Calculated properties

ZrMoWO8 (#8), uniaxially strained by +1.5% along [010], zero transverse strain | SevenNet-0 (machine-learned potential) | strain energy Es: 1.071 meV per atom | σ (uniaxial, tension positive): 1.326 GPa
NaFeF3 (#63), +1% [010] uniaxial strain | SevenNet-0 (machine-learned potential) (remark: doubtful: it relaxed to a cell whose proportions differ from the given one's by over 8%) | strain energy Es: 0.207 meV per atom | σ (uniaxial, tension positive): 0.535 GPa
6H hexagonal perovskite Ba3SrTa2O9, (0001) plane strained biaxially by +0.8% | r²SCAN | strain energy Es: 0.956 meV per atom | average in-plane normal stress (+ tensile, − compressive): 1.281 GPa
L12 Ni3Si, (110) plane strained biaxially by +1% | MACE-MPA-0 (machine-learned potential) | strain energy Es: 2.591 meV per atom | average in-plane normal stress (+ tensile, − compressive): 3.789 GPa
Ag2Al (#59), (001) plane strained biaxially by -1.5% | PET-OMat-S (machine-learned potential) | strain energy Es: 2.556 meV per atom | average in-plane normal stress (+ tensile, − compressive): -1.575 GPa
Pb4SnSe2Te3 (#166), (0001) plane strained biaxially by +2.25% | GGA-PBEsol | strain energy Es: 6.171 meV per atom | average in-plane normal stress (+ tensile, − compressive): 1.393 GPa
PdIn2Br4Cl2 (#139), -1.5% [001] uniaxial strain | r²SCAN | strain energy Es: 0.353 meV per atom | σ (uniaxial, tension positive): -0.218 GPa
ordered Pb3Cd2Se2Te0.5S2.5 (#6), -1.5% [100] uniaxial strain | SevenNet-0 (machine-learned potential) | strain energy Es: 0.687 meV per atom | σ (uniaxial, tension positive): -0.544 GPa
Y3Cu2Pd2Ga4 (#8), (001) plane strained biaxially by +4.5% | SevenNet-0 (machine-learned potential) | strain energy Es: 16.45 meV per atom | average in-plane normal stress (+ tensile, − compressive): 3.150 GPa
BaRu2SiP (#107), -1% [001] uniaxial strain | CHGNet 0.3.0 (machine-learned potential) | strain energy Es: 0.260 meV per atom | σ (uniaxial, tension positive): -0.377 GPa
ordered Al0.8In0.2P0.4Sb0.6 (#44), uniaxially strained by +1.5% along [001], zero transverse strain | vdW-DF2 | strain energy Es: 1.500 meV per atom | σ (uniaxial, tension positive): 1.117 GPa
HgTl2PbBr4 (#12), (100) plane strained biaxially by -0.5% | SevenNet-l3i5 (machine-learned potential) (remark: doubtful: it relaxed to a cell whose proportions differ from the given one's by over 8%) | strain energy Es: 0.064 meV per atom | average in-plane normal stress (+ tensile, − compressive): -0.054 GPa